Q: What does r2SCAN on HSE06 geometries give for B_N in zinc-blende BN (charge 0, spin 1, about Cs symmetry, nucleus: B with 3 N at 1.53 to 1.55 Å and 1 B at 1.73 Å, 1.73 Å from the atom with the most spin, mean of 2 alike) (remark: the ground state is unsure; in a test radical the isotropic part was over 25% off the all-electron value)?
A: The isotropic ¹¹B hyperfine coupling constant is 53.9 MHz and the ¹¹B anisotropic hyperfine constant b (A∥ = a + 2b) is 13.8 MHz.

Q: What does PBEsol give for the band of the Si-H stretch of SiH bonded to three Si (2 modes per cell) beside the reacting site before the step PH3(g) → PH2* + H* (at two bonded surface atoms (bare Ge and bare Ge)) on H-terminated Si(110) (apart from the reaction site) (1.3 nm² cell) (remark: not checked against measurements; rough, from few k-points)?
A: The integrated IR absorption intensity per cell, summed over both in-plane polarisations is 150 km/mol.

Task: estimate the r2SCAN ΔSCF on r2SCAN+rVV10 geometries result for a surface Hf atom (bonded to 3 O and 4 F, and to O of the adsorbate; 2.1 Å below the adsorbate-free surface's top heavy atom) beside intact adsorbed CF3COOH on fluorinated monoclinic HfO2(-111) surface (18.3 F/nm²) (coverage 0.76 per nm²) (remark: its lab check passed, but had no case like this; the surface is metastable, as it has a lower form; a bond of the surface opens; less sure for a transition metal in a compound).
Answer: ΔBE(Hf 4f7/2) vs. the substrate peak 1.08 eV, initial-state contribution to the substrate-referenced hafnium 4f7/2 binding-energy shift 0.83 eV and final-state contribution to the Hf 4f7/2 core-level shift relative to the substrate peak 0.25 eV

Q: What does HSE06 give for Ta on Hf's site in HfZrO4 (space group Pc) (polar orthorhombic phase, Hf and Zr in alternate (001) planes, charge 0, spin 1/2, about C1 symmetry, nucleus: O with 1 Ta at 2.04 Å, 1 Zr at 2.14 Å and 1 Hf at 2.15 Å, 2.04 Å from the atom with the most spin)?
A: The net p-electron spin within the atom's projector augmented-wave sphere is 0.004 electrons.

Q: What does HSE06 give for an N atom (bonded to 2 Al at 1.88 to 1.89 Å and 1 Ga at 1.93 Å; 0.0 Å from the defect's centre; 1.0 Å into the Al0.25Ga0.75N from the interface at the N face (000-1) of Al0.25Ga0.75N) at an N dangling bond (backed by two Al and one Ga) (charge 0; spin moment 1 μB; 1.0 Å into the Al0.25Ga0.75N from the interface at the N face (000-1) of Al0.25Ga0.75N) in a stack of SiO2 on polar-face Al0.25Ga0.75N (remark: one small model of the interface)?
A: The IAO atomic charge of nitrogen in the electronic ground state is -0.67 e.

Task: estimate the RPBE result for diffusion of the pair of substitutional Sn and a vacancy on Ni sites in bulk MnP-type NiSi (remark: not checked against measurements; the defect's lowest form includes an antisite, and might come apart).
Answer: migration energy 2.21 eV

Q: What does r2SCAN with half a core hole give for an O atom (neighbours Zn at 2.07 Å (which has 4 O), In at 2.10 Å (5 O), In at 2.27 Å (4 O), In at 2.29 Å (6 O); 1.7 Å from the defect) at an O vacancy (charge +2; the missing O was bonded to 2 In and 2 Zn; nearest metals In at 2.0 Å, In at 2.2 Å, Zn at 2.6 Å, Zn at 2.9 Å and Zn at 3.1 Å) in a-InGaZnO (In:Ga:Zn = 3:1:1) (1 eV broadening, energy scale calibrated to ZnO's measured peak) (remark: such values missed their lab check; a learned potential made the glass; includes a lasting rearrangement of the glass)?
A: The O K-edge XANES onset energy at σ = 0.25 Mb is 530.84 eV, the absorption-weighted mean photon energy ⟨E⟩ at the O K edge from 528 to 548 eV is 538.25 eV, the position of the 1st of 3 absorption peaks at the O K edge is 532.9 eV, the O K-edge absorption peak energy (2nd of 3 peaks) is 535.6 eV and the energy of the 3rd of 3 peaks in the O K-edge XAS spectrum is 544.4 eV.

Q: What does LAK on r2SCAN geometries give for an O atom (bonded to 4 In at 2.13 to 2.19 Å) in In2O3 in the amorphous state (defect-free, quenched sample 7) (remark: such values missed their lab check; a learned potential made the glass)?
A: The ¹⁷O quadrupolar coupling constant C_Q is -2.40 MHz.

Q: What does r2SCAN molecular dynamics give for the recoil ejection of MoH from the surface of initially adsorbate-free Mo(110) slab with H added at an areal density of 21.5 nm⁻² (kick along the outward normal to the group MoH as a whole with ligands that it shared with its neighbours, which has 10 Mo-Mo, 3 Mo-H and 1 H-Mo bonds to the surface and whose Mo lies 1.17 Å below the highest atom, 0.84 nm² cell at 0 K, one trajectory after a recoil of 10.29 eV, the departing fragment being the kicked atoms with any ligands that hung on them, less any that have broken away)?
A: The vertical rise of the escaping fragment at 13.2 fs is 0.58 angstrom, the vertical rise of the escaping fragment at 23.99 fs is 1.02 angstrom, the vertical rise of the escaping fragment at 36.86 fs is 1.51 angstrom, the vertical rise of the escaping fragment at 52.11 fs is 2.05 angstrom, the vertical rise of the escaping fragment at 67.51 fs is 2.53 angstrom and the vertical rise of the escaping fragment at 87.31 fs is 3.04 angstrom.

Q: What does r2SCAN+rVV10 give for the reaction In(CF3COO)2* + F* + CF3COOH(g) → In(CF3COO)3* + HF(g) at a top In atom (originally bonded to 6 F) on InF3(01-12) (1.17 nm² cell) (remark: not checked against measurements; a state may be metastable)?
A: The energy of reaction for ligand uptake is 0.27 eV.

Task: estimate the PBEsol ΔSCF on r2SCAN geometries result for an O atom (bonded to 1 Si at 1.66 Å and 3 W at 2.12 to 2.34 Å; 2.8 Å from the defect's centre; 1.5 Å outside the electrode's outer plane) at interstitial O (1.2 Å outside the electrode's outer plane) in a stack of amorphous SiO2 capacitor with W(110) electrodes and 1.8 excess O atoms per nm² (remark: atoms' shifts narrowly missed their lab check; one small model of the interface; the stack has a lower, rebuilt form; the shift's zero is unsure by a few tenths of an eV).
Answer: O 1s core-level shift (CLS) referenced to the average binding energy 3 to 5.5 Å from the metal in amorphous SiO2 with the defect absent -0.53 eV, initial-state binding-energy shift ΔE_init of O 1s w.r.t. the site average in pristine a-SiO2 at a distance of 3 to 5.5 Å from the metal 1.02 eV and final-state term of ΔEB(O 1s) relative to the mean EB at 3–5.5 Å from the metal in defect-free amorphous SiO2 -1.55 eV

Q: What does r2SCAN on r2SCAN+rVV10 geometries give for one Ne atom in LaAlO3 in the amorphous state (at one cell's bottleneck, in a ring of 2 Al, 2 La and 4 O atoms, centred 1.35 Å from the nearest atom of the undisturbed glass, closest contact Ne to O 2.32 Å) (remark: not checked against measurements; a learned potential made the glass; bonds of the glass change; the top is approximate, as no saddle converged)?
A: The permeation barrier (highest point on the lowest-barrier path through the glass, relative to the free gas) is 2.08 eV and the migration barrier from the lowest-energy site to the highest saddle point on the most favorable path through the glass is 1.68 eV.

Task: estimate the LC-ωPBE-D3(BJ)/SMD//B3LYP-D4 result for neutral aqueous hydrolysis of Si(OH)3–N(CH3)SiH3 (a cluster mimicking SiCN) at the Si–N bond (3 further explicit waters, in pure water, associative path) (remark: this method missed its lab check).
Answer: G_rel of the reactant complex (RC) at 25 °C, with the infinitely separated reactants set to zero 14.2 kJ mol⁻¹, G(adduct intermediate) − G(separated reactants) at 25 °C 77.6 kJ mol⁻¹, Gibbs energy change from the separated reactants to transition state 2 (Si–N bond scission accompanied by 3 hydrogen transfers) at 25 °C 81.3 kJ mol⁻¹ and ΔG(separated reactants → product complex) at 25 °C -20.2 kJ mol⁻¹

Task: estimate the transition-state theory on PBEsol result for an isolated Sb adatom at the A-type step (square microfacet) of Pd(111) (remark: the same calculation in r2SCAN+rVV10 missed its lab check on barriers).
Answer: hop frequency per pathway along the bottom of the step at 25 °C 2100 s⁻¹, hop frequency per pathway along the bottom of the step at 100 °C 140000 s⁻¹, hop frequency per pathway along the bottom of the step at 250 °C 1.8e+07 s⁻¹ and hop frequency per pathway along the bottom of the step at 400 °C 2.6e+08 s⁻¹

Q: What does optB88-vdW//rev-vdW-DF2 give for the reaction H2* → 2 H* on Ni-terminated δ-Ni2Si(100) (axes b < a < c) precovered with 5.7 Cl per nm² (1.05 nm² cell) (remark: not checked against measurements)?
A: The energy of reaction with all species adsorbed separately is 0.03 eV.

Q: What does ωB97M-V//ωB97X-D3(BJ) give for the protonolysis reaction ZrF3I(g) + HI(g) → ZrF2I2(g) + HF(g) (remark: this method missed its lab check on activation energies; the saddle lies below the separated products)?
A: The ΔH‡(298 K) relative to separated reactants on the singlet surface is 36.6 kJ mol⁻¹.

Q: What does HSE06-D3(BJ) give for the band of the bend of OH bonded to Si (mixed with the Si-O stretch of OH bonded to Si; motion of the slab's own bonds; the lower in wavenumber of 2 such; one mode per cell) on OH-terminated α-cristobalite SiO2(101) with 4.9 single Si-OH groups per nm² (1.6 nm² cell) (remark: such values missed their lab check in r2SCAN+rVV10)?
A: The band position (harmonic approximation) is 946 cm^-1.

Q: What does HSE06 on r2SCAN geometries give for an O atom (bonded to 2 Ga and 1 Zn; 2.15 Å from the defect) at interstitial H (charge +1; as a hydroxyl; nearest metals Ga at 2.4 Å, In at 2.6 Å, Ga at 2.7 Å, Zn at 2.9 Å and Ga at 3.2 Å) in a-InGaZnO (In:Ga:Zn = 1:3:2) (remark: such values missed their lab check; a learned potential made the glass)?
A: The ¹⁷O quadrupolar coupling constant C_Q is 5.55 MHz.

Task: estimate the HSE06 on r2SCAN geometries result for an O atom (bonded to 3 Ga; 2.88 Å from the defect) at interstitial H (charge +1; as a hydroxyl; nearest metals Ga at 2.3 Å, Ga at 2.6 Å, Ga at 2.7 Å, Ga at 2.7 Å and Ga at 2.9 Å) in Ga2O3 in the amorphous state (remark: such values missed their lab check; a learned potential made the glass).
Answer: ¹⁷O quadrupolar coupling constant C_Q 6.18 MHz

Q: What does PBEsol + harmonic transition-state theory on rescaled r2SCAN geometries and vibrations give for Ar migration by the interstitial mechanism in CoSi2 (space group Fm-3m) (at rest Ar takes a site of Co and pushes that atom out, under 1 bar of Ar, as if the solution stayed dilute and no compound formed) (remark: not checked against measurements; the small cell strains the saddle, raising its energy; one saddle of the network is mostly a move of host atoms, with an assumed prefactor; an unconverged hop may be higher; a lower path may have been missed)?
A: The log10 P (permeability in atoms/m/s, T = 100 °C) is -119.8, the log10 P (permeability in atoms/m/s, T = 400 °C) is -59.3 and the log10 P (permeability in atoms/m/s, T = 800 °C) is -31.2.

Task: estimate the r2SCAN+rVV10 result for o-Hf0.5Zr0.5O2 (Pca2₁, polar) with 1.56% of O sites vacant and uncompensated ((111) film at 0% biaxial strain, one quasi-random Hf16Zr16O63 cell, uniform polarization reversal through the tetragonal structure).
Answer: volume per cation site at the transition state 33.50 Å3 and calculated band gap Eg (at the transition state) 1.6 eV

Q: What does optB88-vdW//rev-vdW-DF2 give for an adlayer of dmap on Al-terminated Ni2Al3(10-11) (1.93 nm² cell, dmap: 1-dimethylamino-2-propoxide) (remark: not checked against measurements; a forced packing, past saturation)?
A: The ΔEf per adsorbate at θ = 4.7 nm⁻² (ref. CH4(g), H2O(g), NH3(g), H2(g)) is 3.07 eV.

Q: What does r2SCAN on HSE06 geometries give for the (Cl_O–Ca_Zr) defect complex in monoclinic ZrO2 (charge 0, spin 1/2, on the O site with 3 Zr at a mean 2.09 Å, about C1 symmetry, nucleus: Zr with 6 O at 2.06 to 2.19 Å and 1 Cl at 2.48 Å, 4.42 Å from the atom with the most spin) (remark: this charge is never the stable one)?
A: The quadrupole interaction constant eQV_zz/h for zirconium-91 is -32.7 MHz and the site spin magnetisation (Voronoi-cell integration) is 0.002 electrons.

Task: estimate the r2SCAN on rescaled PBEsol geometries result for a free-standing 0.49 nm thick (110) film of Ni (space group Fm-3m) (4 atomic layers, 300 K, current along [001]) (remark: not checked against measurements).
Answer: G_ball/W (ΔEF = -0.2 eV) 7.19 G₀/nm, G_ball/W (ΔEF = -0.1 eV) 7.49 G₀/nm, G_ball/W (ΔEF = +0.1 eV) 8.54 G₀/nm and G_ball/W (ΔEF = +0.2 eV) 8.24 G₀/nm

Task: estimate the RPBE + harmonic transition-state theory on rescaled rev-vdW-DF2 geometries and vibrations result for outward migration of oxygen at Ru(0001) (the most weakly bound atom of an adsorbed layer of 15.7 O atoms/nm² (9 per cell), with the others left on the surface, from its most stable site up to 2.15 Å deep to that on the surface) (remark: not checked against measurements).
Answer: lg(k/s⁻¹) at 200 °C -12.1, lg(k/s⁻¹) at 300 °C -7.7 and lg(k/s⁻¹) at 400 °C -4.6

Q: What does r2SCAN give for wurtzite Al0.75Sc0.25N with Be on 2.08% of the cation sites and O on 2.08% of the anion sites (stress-free, one quasi-random Al35Sc12BeN47O cell, lowest unconstrained path found for polarization reversal in 48 formula units) (remark: not checked against measurements)?
A: The polarization reversal barrier is 64.6 meV per formula unit.

Q: What does r2SCAN give for a Ga vacancy near the SiO2 interface on both polar faces of GaN (6.0 Å into the GaN from interface 1, the Ga face, (0001), of GaN against SiO2, at a site bonded to 4 N) (remark: one site in one model; one charge is only metastable; the defect moves or rebonds away from this site; not converged with the cell's size; an unsure charge correction; the same calculation in HSE06 missed its lab check)?
A: The Et − Ev (+4/+3), GaN is -0.31 eV.

Task: estimate the optB88-vdW//rev-vdW-DF2 result for SiH2CH3 adsorbed on Si-terminated tetragonal WSi2(112) precovered with 8.0 Cl per nm² (1.24 nm² cell) (remark: the same calculation in rev-vdW-DF2 missed its lab check on clean surfaces; the surface itself rearranges; the layer rearranges into a higher form than its reference, and a lower one may exist; an adsorbed state may be short-lived; the layer has a lower arrangement that the search missed; may include a further rebuilding of the surface).
Answer: ΔΔE_ads vs. clean surface (positive = weaker binding) 0.66 eV

Q: What does PBEsol on r2SCAN geometries give for interstitial Be diffusion in TiAlN2 (space group I4_1/amd) (an ordered alloy) (remark: not checked against measurements)?
A: The migration energy along [001] is 1.50 eV, the 3D migration barrier is 1.78 eV and the solution energy at the highest saddle point, relative to bulk Be is 5.64 eV.

Task: estimate the PBEsol result for Co (space group P63/mmc) (under a constant hydrostatic pressure of 8 GPa, in tension along [0001], other stresses relaxed, stress and strain counted from the hydrostatic state) (remark: past the first instability in PBEsol).
Answer: lateral strain ε_lat normal to the plane containing the load axis and [2-1-10] at 27.5% longitudinal tensile strain -3.5 %, lateral strain ε_lat normal to the plane containing the load axis and [2-1-10] at 30% longitudinal tensile strain -3.7 %, lateral strain ε_lat normal to the plane containing the load axis and [2-1-10] at 32.5% longitudinal tensile strain -3.9 %, lateral strain ε_lat normal to the plane containing the load axis and [2-1-10] at 35% longitudinal tensile strain -4.0 % and lateral strain ε_lat normal to the plane containing the load axis and [2-1-10] at 37.5% longitudinal tensile strain -4.1 %

Q: What does rev-vdW-DF2 with HSE06 band edges give for substitutional vanadium on the Nb site in ferroelectric LiNbO3 (with the pure elements as reservoirs) (remark: not checked against measurements)?
A: The midgap formation energy is 1.57 eV and the q minimizing the formation energy E_f(q) at EF = Eg/2 above the VBM is 0.00 e.

Q: What does r2SCAN+rVV10 give for an O atom (bonded to C and Al, and to Al of the surface) of intact adsorbed AlMe2(OiPr) on clean Al(111) (coverage 0.91 per nm²)?
A: The bond length d(O-C) is 1.46 angstrom, the bond length d(O-Al) is 1.85 angstrom, the O–Al(surf) bond length is 1.87 angstrom and the height relative to the topmost heavy atom of the surface before adsorption is 2.3 angstrom.